{"compound": "Se2S", "space_group": "C2", "system": "+1% biaxial strain in the (010) plane", "method": "r²SCAN+rVV10", "remark": "doubtful: it relaxed to a cell whose proportions differ from the given one's by over 8%", "E_strained − E_unstrained [meV per atom]": 0.988, "mean biaxial stress (tension positive) [GPa]": 0.604}